First-principles data

formula & symmetry & case & functional & smallest-magnitude principal value of the ¹⁷O hyperfine tensor [MHz] & intermediate-magnitude principal value of the ¹⁷O hyperfine tensor [MHz] & principal component of A(¹⁷O) with the largest absolute value [MHz] & core contribution to the ¹⁷O Fermi contact term [MHz] \\
\hline
monoclinic hafnium oxide & No. 14 & (Mg$_\text{Hf}$–Ta$_\text{Hf}$) defect complex, charge -2, spin 1/2, about C1 symmetry, nucleus: O with 3 Hf at 2.11 to 2.26 Å and 1 Ta at 2.21 Å, 2.21 Å from the atom with the most spin & HSE06 & 3.62 & 5.50 & -7.63 & 1.71 \\
m-zirconia & - & (F$_\text{O}$–F$_\text{i}$) defect complex, charge -1, spin 1/2, on the O site with 3 Zr at a mean 2.09 Å, about C1 symmetry, nucleus: O with 4 Zr at 2.13 to 2.30 Å, 2.3 Å from the atom with the most spin & HSE06 & 1.40 & 2.46 & -7.84 & 1.60 \\
sapphire (alumina) & - & point defect Re$_\text{Al}$, charge +2, spin 1, about C1 symmetry, nucleus: O with 3 Al at 1.91 to 2.10 Å and 1 Re at 1.99 Å, 1.99 Å from the atom with the most spin & HSE06 & 1.47 & 2.23 & -9.23 & 2.06 \\
periclase (magnesium oxide) & - & (F$_\text{O}$–Ti$_\text{Mg}$) defect complex, charge +1, spin 1, about C4v symmetry, nucleus: O with 5 Mg at 2.09 to 2.14 Å and 1 Ti at 2.13 Å, 2.13 Å from the atom with the most spin, mean of 4 alike & HSE06 & 2.84 & -3.23 & 3.53 & 0.71 \\